Relaxed structures from a DFT study of interstitial Na at the Si core of the basal 90° Shockley partial in SiC (P63mc)

They can include metastable forms and reference structures, such as a clean host or a free molecule. Learned potentials proposed many of the starting structures, and made any amorphous part.

The defect in the dipole's cell (C448NaSi448, net moment 1 μB), relaxed in r2SCAN:
897
Lattice="19.5304 -20.1947 -1.4829 17.7455 20.1947 1.5496 0 0 12.3107" pbc="T T T"
C 7.013 -2.982 -0.081
Si 5.337 -2.255 -0.096
C 19.125 -17.966 -0.006
Si 20.92 -17.343 -0.016
C 15.703 -15.419 0.007
C 20.997 -15.449 0.002
Si 17.475 -14.797 0.008
Si 22.788 -14.826 0.004
C 17.507 -12.904 0.022
C 22.821 -12.921 0.026
Si 15.742 -12.273 0.025
Si 21.048 -12.285 0.026
Si 26.394 -12.316 0.045
C 10.43 -10.421 0.025
C 15.738 -10.394 0.037
C 21.053 -10.391 0.04
C 26.401 -10.398 0.049
Si 13.963 -9.778 0.037
Si 19.272 -9.758 0.042
Si 24.62 -9.75 0.045
C 8.647 -7.957 0.005
Si 10.418 -7.36 0.038
C 31.824 -5.326 0.048
Si 6.935 -4.856 -0.03
Si 28.181 -4.584 0.04
C 33.767 -2.813 0.027
C 28.195 -2.599 0.015
Si 32.013 -2.149 0.04
C 13.938 -7.9 0.052
C 19.245 -7.863 0.056
C 24.613 -7.833 0.054
C 29.977 -7.832 0.055
Si 15.692 -7.257 0.059
Si 21.015 -7.232 0.058
Si 26.398 -7.183 0.056
C 10.41 -5.511 0.061
C 15.637 -5.374 0.079
C 20.955 -5.342 0.071
C 26.38 -5.26 0.062
Si 12.135 -4.82 0.082
Si 17.382 -4.726 0.079
Si 22.721 -4.697 0.073
C 12.08 -2.934 0.127
C 17.265 -2.834 0.096
C 22.591 -2.804 0.09
Si 15.471 -2.217 0.112
Si 20.769 -2.187 0.09
Si 26.196 -2.064 0.087
C 15.245 -0.332 0.138
C 20.553 -0.303 0.095
Si 18.752 0.324 0.1
Si 23.987 0.366 0.136
Si 10.318 -2.409 0.155
C 25.739 -0.228 0.227
Si 13.421 0.28 0.19
C 9.896 -0.575 0.452
C 8.311 -0.56 1.104
Si 7.891 -2.394 1.444
C 2.945 -0.319 1.434
C 29.67 -0.195 1.396
Si 4.77 0.292 1.378
C 4.951 2.183 1.44
Si 6.787 2.767 1.443
Si 18.262 -17.328 1.532
C 23.668 -15.471 1.538
C 18.341 -15.437 1.545
Si 14.843 -14.773 1.548
Si 20.122 -14.81 1.543
Si 7.767 -7.355 1.539
C 7.779 -5.498 1.523
C 4.442 -2.878 1.456
Si 2.72 -2.214 1.465
Si 29.223 -2.036 1.537
Si 36.707 0.337 1.541
Si 31.436 0.387 1.518
C 31.608 2.278 1.537
Si 33.378 2.887 1.546
Si 28.175 3.002 1.534
C 6.829 4.676 1.497
C 28.188 4.858 1.55
Si 10.433 10.435 1.545
C 15.8 12.314 1.536
C 21.1 12.283 1.537
Si 17.586 12.933 1.534
Si 22.872 12.884 1.537
Si 12.246 12.969 1.538
C 17.647 14.826 1.517
C 22.909 14.761 1.516
Si 14.111 15.485 1.521
Si 19.439 15.452 1.509
C 19.564 17.348 1.482
Si 17.823 17.998 1.492
C 14.863 -12.89 1.561
C 20.158 -12.911 1.561
C 25.494 -12.946 1.577
Si 13.096 -12.272 1.561
Si 18.389 -12.28 1.563
Si 23.718 -12.295 1.568
C 13.089 -10.406 1.572
C 18.39 -10.391 1.577
C 23.727 -10.39 1.58
Si 11.313 -9.81 1.568
Si 16.614 -9.762 1.579
Si 21.943 -9.755 1.581
Si 27.293 -9.75 1.59
C 11.3 -7.948 1.577
C 16.584 -7.873 1.594
C 21.924 -7.851 1.593
C 27.296 -7.822 1.592
Si 13.05 -7.299 1.592
Si 18.346 -7.241 1.597
Si 23.702 -7.212 1.595
Si 29.081 -7.174 1.589
C 13.014 -5.425 1.616
C 18.284 -5.355 1.613
C 23.656 -5.313 1.605
C 29.094 -5.237 1.579
Si 9.541 -4.92 1.602
Si 14.745 -4.751 1.622
Si 20.04 -4.714 1.613
Si 30.93 -4.66 1.58
Si 25.436 -4.649 1.605
C 19.913 -2.822 1.626
C 25.336 -2.753 1.617
C 31.015 -2.761 1.565
Si 18.109 -2.2 1.634
Si 23.461 -2.156 1.625
Si 34.688 -2.181 1.564
C 17.903 -0.315 1.643
C 34.91 -0.287 1.555
Si 21.383 0.336 1.64
C 10.512 2.085 1.647
C 15.933 2.204 1.637
C 21.238 2.23 1.616
C 26.433 2.386 1.602
Si 12.304 2.771 1.642
Si 17.696 2.839 1.622
Si 22.978 2.876 1.612
C 12.239 4.674 1.6
C 17.614 4.728 1.598
C 22.92 4.761 1.591
Si 8.633 5.287 1.561
Si 14.022 5.334 1.596
Si 19.379 5.366 1.591
Si 24.664 5.434 1.584
Si 29.956 5.447 1.558
C 8.641 7.219 1.554
C 13.995 7.242 1.575
C 19.341 7.258 1.574
C 24.643 7.302 1.572
C 29.959 7.318 1.57
Si 12.208 7.866 1.568
Si 17.56 7.881 1.572
Si 22.87 7.893 1.571
Si 28.183 7.915 1.567
C 12.21 9.78 1.551
C 17.552 9.773 1.556
C 22.856 9.764 1.559
Si 15.778 10.411 1.552
Si 21.09 10.396 1.554
Si 26.398 10.374 1.565
C 9.557 -3.09 1.665
C 14.644 -2.859 1.65
Si 12.862 -2.26 1.675
C 23.161 -0.285 1.657
Si 16.095 0.311 1.666
C 12.572 -0.377 1.757
Si 26.645 0.518 1.755
Si 10.704 0.185 1.89
Si 7.498 0.206 2.752
C 5.628 -0.361 2.886
Si 28.814 0.525 2.907
Si 6.936 -4.856 3.047
C 7.014 -2.982 2.996
Si 5.338 -2.255 2.981
Si 2.086 0.322 2.982
C 7.693 2.104 2.971
C 2.257 2.214 2.999
Si 4.069 2.826 2.987
Si 5.939 5.332 3.037
Si 22.072 15.42 3.047
C 16.909 17.365 3.039
C 19.123 -17.964 3.067
Si 20.919 -17.343 3.058
C 15.702 -15.416 3.086
C 20.998 -15.449 3.077
Si 17.476 -14.795 3.086
Si 22.788 -14.826 3.08
C 17.507 -12.902 3.101
C 22.822 -12.921 3.102
Si 15.742 -12.271 3.101
Si 21.049 -12.285 3.101
Si 26.393 -12.316 3.122
C 10.429 -10.42 3.104
C 15.738 -10.393 3.114
C 21.053 -10.39 3.115
C 26.4 -10.398 3.125
Si 13.963 -9.778 3.114
Si 19.273 -9.757 3.117
Si 24.62 -9.75 3.122
C 8.647 -7.956 3.083
C 13.938 -7.9 3.129
C 19.245 -7.862 3.132
C 24.612 -7.833 3.131
C 29.974 -7.828 3.128
Si 10.418 -7.36 3.115
Si 15.691 -7.257 3.135
Si 21.015 -7.232 3.134
Si 26.396 -7.182 3.131
C 10.41 -5.51 3.139
C 20.955 -5.341 3.147
C 26.377 -5.262 3.135
C 31.813 -5.314 3.123
Si 22.722 -4.697 3.146
Si 28.174 -4.576 3.112
C 33.741 -2.805 3.103
C 28.163 -2.599 3.085
Si 31.971 -2.142 3.103
C 32.251 -0.256 3.08
Si 34.046 0.356 3.083
C 34.223 2.246 3.084
C 23.858 2.257 3.149
C 29.024 2.387 3.061
Si 9.549 2.693 3.139
Si 30.777 2.942 3.076
Si 25.565 2.969 3.132
C 9.533 4.627 3.117
C 14.936 4.713 3.14
C 20.274 4.738 3.134
C 25.546 4.832 3.118
C 30.824 4.818 3.094
Si 11.324 5.299 3.13
Si 16.71 5.355 3.133
Si 22.031 5.38 3.128
Si 27.306 5.457 3.094
C 11.315 7.223 3.109
C 16.673 7.254 3.114
C 21.997 7.266 3.113
C 27.298 7.32 3.104
Si 9.535 7.865 3.094
Si 14.887 7.875 3.111
Si 20.221 7.883 3.111
Si 25.523 7.906 3.11
C 9.539 9.786 3.082
C 14.885 9.775 3.095
C 20.208 9.767 3.096
C 25.512 9.768 3.105
Si 13.108 10.418 3.09
Si 18.439 10.405 3.093
Si 23.739 10.382 3.096
C 13.13 12.328 3.079
C 18.457 12.301 3.076
C 23.739 12.255 3.08
Si 14.922 12.947 3.076
Si 20.235 12.918 3.073
C 14.981 14.843 3.064
C 20.29 14.807 3.053
Si 16.784 15.468 3.056
C 15.637 -5.374 3.156
Si 12.135 -4.819 3.159
Si 17.382 -4.726 3.156
C 12.08 -2.934 3.205
C 17.264 -2.834 3.174
C 22.594 -2.806 3.156
Si 10.318 -2.409 3.232
Si 15.471 -2.217 3.19
Si 20.77 -2.187 3.163
Si 26.2 -2.072 3.154
C 15.245 -0.332 3.216
C 20.54 -0.305 3.175
C 25.786 -0.232 3.242
Si 18.747 0.324 3.18
Si 24.011 0.361 3.189
C 13.243 2.172 3.192
C 18.596 2.217 3.163
Si 15.016 2.82 3.173
Si 20.349 2.852 3.154
Si 13.421 0.28 3.268
C 9.897 -0.575 3.53
C 8.312 -0.56 4.182
C 4.443 -2.877 4.533
Si 7.891 -2.394 4.521
Si 2.721 -2.213 4.542
C 2.945 -0.318 4.507
C 29.645 -0.219 4.506
Si 4.77 0.292 4.453
C 4.95 2.183 4.516
Si 6.787 2.767 4.52
Si 18.274 -17.322 4.607
C 23.669 -15.47 4.615
C 18.349 -15.43 4.621
Si 14.849 -14.764 4.627
Si 20.128 -14.806 4.619
C 14.864 -12.884 4.639
C 20.161 -12.908 4.637
Si 13.095 -12.269 4.638
Si 18.394 -12.273 4.639
Si 23.718 -12.296 4.645
C 13.089 -10.404 4.65
Si 11.313 -9.809 4.646
Si 7.767 -7.354 4.616
C 7.779 -5.498 4.6
C 29.088 -5.249 4.649
C 30.992 -2.754 4.646
Si 34.661 -2.174 4.642
Si 29.195 -2.066 4.603
C 34.875 -0.28 4.632
Si 36.691 0.34 4.617
Si 31.407 0.399 4.606
C 31.604 2.283 4.616
Si 33.378 2.891 4.623
Si 28.174 3.012 4.603
C 6.829 4.676 4.574
C 28.188 4.862 4.628
Si 8.633 5.287 4.638
Si 29.957 5.452 4.633
C 8.641 7.219 4.632
C 29.959 7.321 4.647
Si 12.207 7.867 4.646
Si 22.872 7.889 4.65
Si 28.183 7.915 4.645
C 12.209 9.781 4.631
C 17.551 9.773 4.634
C 22.858 9.762 4.637
Si 10.432 10.437 4.62
Si 15.777 10.412 4.632
Si 21.091 10.395 4.632
Si 26.398 10.375 4.643
C 15.8 12.315 4.618
C 21.101 12.282 4.615
Si 17.585 12.935 4.614
Si 22.873 12.884 4.615
Si 12.242 12.978 4.614
C 17.645 14.828 4.599
C 22.91 14.761 4.593
Si 14.1 15.491 4.599
Si 19.438 15.453 4.589
C 19.56 17.35 4.563
Si 17.817 17.999 4.574
C 18.019 19.894 4.56
C 25.494 -12.946 4.654
C 18.391 -10.387 4.653
C 23.725 -10.392 4.656
Si 16.615 -9.76 4.655
Si 21.941 -9.756 4.657
Si 27.292 -9.751 4.667
C 11.3 -7.947 4.655
C 16.584 -7.872 4.671
C 21.92 -7.854 4.67
C 27.293 -7.825 4.668
Si 13.05 -7.298 4.67
Si 18.346 -7.241 4.674
Si 23.697 -7.217 4.671
Si 29.078 -7.177 4.661
C 13.014 -5.425 4.694
C 18.285 -5.355 4.69
C 23.647 -5.321 4.68
Si 9.541 -4.92 4.679
Si 14.746 -4.751 4.7
Si 20.041 -4.715 4.689
Si 25.424 -4.661 4.672
Si 30.919 -4.653 4.658
C 9.558 -3.09 4.743
C 14.644 -2.859 4.728
C 19.915 -2.823 4.702
C 25.307 -2.77 4.674
Si 18.11 -2.2 4.712
Si 23.453 -2.16 4.691
C 17.901 -0.315 4.724
C 23.167 -0.285 4.716
Si 16.094 0.31 4.745
Si 21.385 0.336 4.71
C 10.512 2.085 4.724
C 15.932 2.204 4.715
C 21.241 2.229 4.694
C 26.424 2.399 4.665
Si 12.304 2.771 4.72
Si 17.695 2.839 4.7
Si 22.984 2.873 4.686
C 12.239 4.674 4.678
C 17.613 4.728 4.676
C 22.922 4.757 4.669
Si 14.022 5.334 4.674
Si 19.378 5.366 4.67
Si 24.669 5.419 4.662
C 13.994 7.242 4.653
C 19.34 7.259 4.652
C 24.646 7.292 4.652
Si 17.56 7.882 4.65
Si 12.862 -2.26 4.753
C 12.573 -0.377 4.835
Si 26.586 0.539 4.776
Si 10.704 0.185 4.967
Si 7.498 0.206 5.829
Si 28.679 0.55 5.872
C 5.628 -0.361 5.962
C 7.692 2.104 6.049
C 19.131 -17.96 6.144
Si 20.924 -17.34 6.136
Si 6.936 -4.856 6.125
C 7.014 -2.982 6.074
C 28.089 -2.679 6.117
Si 5.338 -2.255 6.059
Si 2.089 0.323 6.054
C 2.258 2.215 6.074
C 29.035 2.369 6.135
Si 4.07 2.827 6.063
Si 5.939 5.332 6.114
C 20.292 14.807 6.131
C 14.97 14.853 6.145
Si 22.073 15.42 6.124
Si 16.777 15.472 6.135
C 16.891 17.371 6.118
C 15.735 -15.373 6.166
C 21.001 -15.446 6.156
Si 17.497 -14.772 6.164
Si 22.79 -14.825 6.158
C 17.518 -12.886 6.178
C 22.823 -12.921 6.18
Si 15.748 -12.265 6.178
Si 21.05 -12.284 6.18
Si 26.393 -12.316 6.2
C 10.429 -10.42 6.181
C 15.74 -10.388 6.191
C 21.053 -10.39 6.194
C 26.399 -10.4 6.203
Si 13.964 -9.777 6.192
Si 19.273 -9.757 6.196
Si 24.616 -9.755 6.2
C 8.647 -7.956 6.161
C 13.938 -7.899 6.207
C 19.244 -7.862 6.21
C 24.605 -7.842 6.209
C 29.971 -7.826 6.205
Si 10.418 -7.359 6.193
Si 15.692 -7.257 6.213
Si 21.014 -7.234 6.211
Si 26.387 -7.195 6.208
C 10.41 -5.51 6.217
C 15.637 -5.374 6.234
C 20.954 -5.343 6.225
C 26.358 -5.283 6.209
C 31.796 -5.286 6.211
Si 12.135 -4.819 6.237
Si 17.383 -4.727 6.234
Si 22.72 -4.701 6.222
Si 28.148 -4.613 6.172
C 22.591 -2.807 6.232
C 33.706 -2.783 6.189
Si 20.768 -2.188 6.24
Si 26.161 -2.105 6.198
Si 31.921 -2.103 6.195
C 32.192 -0.213 6.197
Si 34.041 0.374 6.173
C 18.597 2.216 6.241
C 23.865 2.253 6.229
C 34.238 2.261 6.161
Si 9.549 2.693 6.216
Si 20.35 2.851 6.23
Si 25.584 2.944 6.215
Si 30.797 2.953 6.155
C 9.533 4.627 6.195
C 14.935 4.713 6.218
C 20.274 4.737 6.211
C 25.554 4.812 6.205
C 30.824 4.825 6.171
Si 11.324 5.298 6.207
Si 16.709 5.356 6.211
Si 22.031 5.378 6.204
Si 27.309 5.453 6.175
C 11.314 7.222 6.186
C 16.672 7.255 6.192
C 21.997 7.264 6.19
C 27.299 7.316 6.183
Si 9.534 7.865 6.171
Si 14.886 7.877 6.189
Si 20.221 7.882 6.188
Si 25.523 7.904 6.187
C 9.538 9.788 6.159
C 14.882 9.778 6.172
C 20.209 9.766 6.174
C 25.513 9.766 6.182
Si 13.105 10.424 6.169
Si 18.44 10.405 6.17
Si 23.74 10.381 6.174
C 13.124 12.341 6.16
C 18.459 12.301 6.154
C 23.74 12.255 6.158
Si 20.236 12.917 6.15
Si 14.919 12.954 6.155
C 12.08 -2.934 6.282
C 17.266 -2.835 6.251
Si 10.318 -2.409 6.31
Si 15.472 -2.217 6.268
C 15.245 -0.332 6.294
C 20.551 -0.305 6.253
C 25.744 -0.254 6.268
Si 13.421 0.28 6.346
Si 18.751 0.323 6.258
Si 23.99 0.357 6.252
C 13.243 2.172 6.27
Si 15.016 2.82 6.251
C 9.896 -0.575 6.607
C 8.311 -0.56 7.259
Si 4.769 0.293 7.53
C 4.442 -2.877 7.609
Si 7.891 -2.393 7.599
Si 2.721 -2.213 7.617
C 2.944 -0.317 7.583
C 28.431 -0.208 7.602
C 4.95 2.184 7.593
Si 6.787 2.767 7.598
C 19.56 17.35 7.637
Si 17.818 18 7.646
C 18.026 19.896 7.626
Si 18.286 -17.317 7.692
C 23.669 -15.47 7.693
C 18.355 -15.426 7.701
Si 20.132 -14.804 7.701
Si 14.864 -14.745 7.707
C 14.87 -12.872 7.718
C 20.163 -12.907 7.717
C 25.494 -12.946 7.732
Si 13.097 -12.268 7.718
Si 18.395 -12.272 7.72
Si 23.718 -12.297 7.724
C 13.089 -10.403 7.727
C 18.392 -10.386 7.734
C 23.724 -10.394 7.736
Si 11.313 -9.808 7.723
Si 16.615 -9.759 7.735
Si 21.94 -9.758 7.736
Si 27.291 -9.752 7.745
C 11.3 -7.947 7.732
C 16.584 -7.872 7.75
C 21.918 -7.856 7.749
C 27.29 -7.826 7.747
Si 7.767 -7.354 7.694
Si 13.051 -7.298 7.747
Si 23.694 -7.222 7.75
Si 29.076 -7.179 7.74
C 7.779 -5.498 7.678
C 29.071 -5.249 7.728
Si 30.878 -4.609 7.736
C 25.294 -2.78 7.749
C 30.886 -2.629 7.73
Si 34.678 -2.171 7.708
Si 28.934 -2.08 7.676
C 34.916 -0.278 7.69
Si 36.713 0.342 7.683
C 26.48 2.305 7.746
C 31.696 2.414 7.702
Si 28.197 2.991 7.683
Si 33.444 2.952 7.703
C 6.828 4.676 7.652
C 22.922 4.756 7.745
C 28.19 4.847 7.706
Si 8.633 5.287 7.716
Si 19.379 5.365 7.747
Si 24.669 5.42 7.735
Si 29.957 5.455 7.711
C 8.641 7.219 7.709
C 13.994 7.243 7.73
C 19.34 7.258 7.73
C 24.646 7.291 7.727
C 29.958 7.323 7.724
Si 12.207 7.867 7.723
Si 17.56 7.882 7.728
Si 22.872 7.889 7.726
Si 28.182 7.917 7.723
C 12.208 9.781 7.707
C 17.551 9.773 7.712
C 22.858 9.762 7.715
Si 10.431 10.438 7.697
Si 15.778 10.412 7.708
Si 21.091 10.394 7.71
Si 26.398 10.375 7.72
C 15.801 12.315 7.692
C 21.101 12.281 7.692
Si 17.586 12.935 7.689
Si 22.873 12.884 7.692
Si 12.235 12.991 7.697
C 17.646 14.828 7.672
C 22.91 14.761 7.671
Si 14.087 15.507 7.68
Si 19.438 15.453 7.665
Si 18.346 -7.242 7.753
C 13.014 -5.425 7.772
C 18.285 -5.355 7.769
C 23.644 -5.326 7.76
Si 9.541 -4.92 7.757
Si 14.746 -4.751 7.778
Si 20.041 -4.715 7.768
Si 25.421 -4.681 7.752
C 9.557 -3.09 7.821
C 14.644 -2.859 7.806
C 19.917 -2.823 7.781
Si 12.862 -2.26 7.83
Si 18.111 -2.201 7.79
Si 23.437 -2.163 7.771
C 17.903 -0.316 7.801
C 23.185 -0.286 7.804
Si 16.095 0.31 7.822
Si 21.392 0.335 7.793
Si 26.591 0.421 7.763
Si 31.585 0.559 7.802
C 10.511 2.085 7.802
C 15.933 2.204 7.793
C 21.242 2.228 7.771
Si 12.303 2.771 7.797
Si 17.695 2.839 7.778
Si 22.983 2.873 7.762
C 12.239 4.674 7.755
C 17.613 4.728 7.753
Si 14.022 5.334 7.752
C 12.572 -0.377 7.912
Si 10.704 0.185 8.045
Si 29.566 0.651 8.831
Si 7.497 0.206 8.907
C 5.627 -0.361 9.04
Si 5.337 -2.255 9.136
Si 2.091 0.324 9.132
C 7.692 2.105 9.127
Si 4.071 2.827 9.142
C 19.136 -17.963 9.228
Si 20.926 -17.341 9.218
C 15.713 -15.409 9.242
C 21.002 -15.447 9.236
Si 17.484 -14.79 9.243
Si 22.79 -14.825 9.237
C 8.647 -7.956 9.239
Si 6.936 -4.856 9.203
C 7.014 -2.982 9.151
C 33.743 -2.804 9.244
Si 31.985 -2.108 9.247
C 2.26 2.216 9.153
C 34.259 2.262 9.243
C 29.08 2.403 9.2
Si 30.834 3.024 9.244
Si 5.94 5.332 9.192
Si 27.311 5.45 9.249
Si 9.534 7.865 9.249
C 9.538 9.788 9.237
C 14.883 9.777 9.249
Si 13.106 10.421 9.243
Si 18.44 10.405 9.247
C 13.127 12.336 9.228
C 18.459 12.301 9.23
C 23.74 12.255 9.236
Si 20.236 12.917 9.227
Si 14.921 12.952 9.226
C 20.292 14.807 9.207
C 14.975 14.85 9.211
Si 22.073 15.42 9.201
Si 16.781 15.471 9.207
C 16.901 17.369 9.188
C 17.51 -12.898 9.255
C 22.823 -12.921 9.259
Si 15.746 -12.265 9.26
Si 21.05 -12.284 9.259
Si 26.393 -12.316 9.278
C 10.429 -10.419 9.258
C 15.739 -10.389 9.272
C 21.053 -10.391 9.273
C 26.399 -10.399 9.282
Si 13.964 -9.777 9.27
Si 19.273 -9.757 9.276
Si 24.616 -9.755 9.278
C 13.938 -7.899 9.285
C 19.244 -7.862 9.29
C 24.605 -7.842 9.287
C 29.972 -7.826 9.282
Si 10.418 -7.36 9.271
Si 15.692 -7.257 9.292
Si 21.014 -7.234 9.291
Si 26.386 -7.196 9.289
C 10.41 -5.51 9.294
C 15.637 -5.374 9.312
C 20.954 -5.343 9.304
C 26.358 -5.281 9.297
C 31.807 -5.297 9.256
Si 12.135 -4.819 9.315
Si 17.383 -4.727 9.312
Si 22.721 -4.701 9.304
Si 28.162 -4.637 9.283
C 17.266 -2.835 9.329
C 22.595 -2.807 9.318
C 28.132 -2.738 9.289
Si 15.472 -2.218 9.345
Si 20.769 -2.188 9.321
Si 26.073 -2.173 9.315
C 20.551 -0.306 9.33
C 32.394 -0.244 9.273
Si 18.752 0.323 9.335
Si 24.026 0.37 9.341
Si 34.136 0.365 9.253
C 13.243 2.172 9.348
C 18.598 2.216 9.318
C 23.868 2.256 9.3
Si 9.548 2.693 9.294
Si 15.016 2.82 9.328
Si 20.351 2.851 9.308
Si 25.586 2.937 9.28
C 9.533 4.627 9.273
C 14.935 4.713 9.296
C 20.274 4.737 9.288
C 25.557 4.806 9.264
C 30.84 4.868 9.258
Si 11.324 5.298 9.285
Si 16.709 5.356 9.289
Si 22.031 5.378 9.281
C 11.314 7.222 9.264
C 16.672 7.255 9.269
C 21.997 7.264 9.267
C 27.3 7.314 9.259
Si 14.886 7.876 9.266
Si 20.221 7.882 9.266
Si 25.524 7.904 9.262
C 20.209 9.766 9.251
C 25.513 9.766 9.259
Si 23.74 10.38 9.251
C 12.08 -2.934 9.36
Si 10.318 -2.409 9.388
C 15.245 -0.333 9.371
C 25.829 -0.218 9.392
Si 13.421 0.28 9.423
C 9.896 -0.575 9.685
Na 27.877 -0.638 9.758
C 8.31 -0.56 10.337
C 29.779 -0.207 10.611
Si 4.769 0.293 10.609
C 4.442 -2.877 10.687
Si 7.891 -2.393 10.677
Si 2.721 -2.213 10.696
C 2.944 -0.318 10.663
C 4.95 2.184 10.672
Si 6.787 2.767 10.676
C 6.829 4.676 10.73
C 17.647 14.826 10.748
C 22.91 14.761 10.748
Si 14.102 15.495 10.746
Si 19.439 15.452 10.741
C 19.563 17.349 10.714
Si 17.822 18 10.721
C 18.029 19.896 10.705
Si 18.272 -17.326 10.768
C 23.669 -15.471 10.772
C 18.346 -15.435 10.779
Si 14.846 -14.771 10.782
Si 20.126 -14.808 10.778
C 14.864 -12.888 10.794
C 20.16 -12.91 10.794
C 25.494 -12.946 10.811
Si 13.096 -12.269 10.796
Si 18.391 -12.278 10.798
Si 23.718 -12.296 10.803
C 13.09 -10.404 10.806
C 18.39 -10.39 10.811
C 23.725 -10.392 10.815
Si 11.313 -9.809 10.801
Si 16.614 -9.76 10.814
Si 21.941 -9.757 10.815
Si 27.292 -9.752 10.824
C 11.3 -7.947 10.81
C 16.584 -7.872 10.828
C 21.92 -7.855 10.827
C 27.295 -7.824 10.826
Si 7.766 -7.354 10.772
Si 13.05 -7.298 10.825
Si 18.346 -7.241 10.831
Si 23.697 -7.219 10.829
Si 29.084 -7.184 10.827
C 7.779 -5.498 10.756
C 13.014 -5.425 10.849
C 18.285 -5.355 10.847
C 23.646 -5.322 10.841
C 29.102 -5.256 10.82
Si 9.541 -4.92 10.835
Si 20.041 -4.715 10.847
Si 25.422 -4.671 10.848
Si 30.95 -4.686 10.815
C 31.082 -2.794 10.809
Si 29.339 -2.157 10.809
Si 34.689 -2.177 10.788
C 34.945 -0.285 10.793
Si 36.728 0.339 10.776
Si 31.53 0.394 10.787
C 21.244 2.229 10.847
C 31.632 2.294 10.773
C 26.429 2.424 10.847
Si 22.986 2.874 10.841
Si 33.403 2.899 10.782
Si 28.198 2.991 10.763
C 12.239 4.674 10.833
C 17.613 4.728 10.831
C 22.923 4.757 10.82
C 28.195 4.85 10.777
Si 8.633 5.288 10.794
Si 14.022 5.334 10.829
Si 19.379 5.365 10.824
Si 24.671 5.417 10.808
Si 29.957 5.462 10.798
C 8.641 7.22 10.787
C 13.994 7.243 10.808
C 19.34 7.258 10.807
C 24.647 7.29 10.8
C 29.958 7.327 10.806
Si 12.207 7.867 10.8
Si 17.56 7.882 10.805
Si 22.873 7.888 10.803
Si 28.182 7.918 10.801
C 12.208 9.781 10.783
C 17.551 9.773 10.789
C 22.859 9.761 10.792
Si 10.431 10.438 10.775
Si 15.778 10.412 10.784
Si 21.091 10.394 10.787
Si 26.398 10.376 10.797
C 15.8 12.315 10.768
C 21.101 12.281 10.77
Si 17.586 12.934 10.765
Si 22.873 12.884 10.77
Si 12.239 12.983 10.758
Si 14.746 -4.751 10.855
C 9.557 -3.09 10.898
C 14.644 -2.859 10.883
C 19.917 -2.822 10.86
C 25.291 -2.771 10.879
Si 12.862 -2.26 10.908
Si 18.111 -2.2 10.868
Si 23.439 -2.159 10.868
C 17.903 -0.315 10.878
C 23.193 -0.281 10.877
Si 16.095 0.31 10.899
Si 21.396 0.336 10.865
C 10.511 2.085 10.88
C 15.933 2.204 10.87
Si 12.304 2.771 10.875
Si 17.695 2.839 10.855
C 12.572 -0.377 10.99
Si 10.704 0.185 11.123
Si 26.505 0.615 11.122
Si 7.497 0.206 11.985
C 5.626 -0.361 12.119
Si 28.824 0.53 12.133
C 0.291 -0.301 12.245
Si 2.094 0.322 12.216
C 7.692 2.104 12.204
C 2.261 2.215 12.234
Si 4.071 2.827 12.221
C 32.308 -0.264 12.324
Si 34.089 0.355 12.323
C 34.237 2.247 12.321
C 29.03 2.384 12.288
Si 30.785 2.943 12.313
C 30.825 4.819 12.328
Si 5.94 5.332 12.271
Si 27.311 5.454 12.327
C 11.314 7.222 12.341
C 16.672 7.255 12.347
C 21.998 7.265 12.344
C 27.3 7.317 12.336
Si 9.535 7.865 12.326
Si 14.886 7.876 12.344
Si 20.222 7.883 12.343
Si 25.523 7.904 12.34
C 9.539 9.788 12.315
C 14.883 9.777 12.326
C 20.208 9.767 12.329
C 25.512 9.766 12.336
Si 13.106 10.421 12.319
Si 18.44 10.405 12.325
Si 23.739 10.381 12.329
C 13.125 12.337 12.303
C 18.458 12.301 12.308
C 23.739 12.255 12.313
Si 14.921 12.949 12.304
Si 20.236 12.917 12.305
C 14.977 14.846 12.288
C 20.291 14.807 12.285
Si 22.073 15.42 12.279
Si 16.784 15.467 12.284
C 16.909 17.364 12.265
C 13.243 2.172 12.425
C 18.598 2.217 12.395
C 23.859 2.261 12.385
Si 9.549 2.693 12.372
Si 15.016 2.82 12.406
Si 20.351 2.851 12.385
Si 25.562 2.987 12.393
C 9.533 4.627 12.35
C 14.935 4.713 12.373
C 20.275 4.738 12.365
C 25.546 4.839 12.358
Si 11.324 5.298 12.363
Si 16.709 5.356 12.366
Si 22.032 5.379 12.359
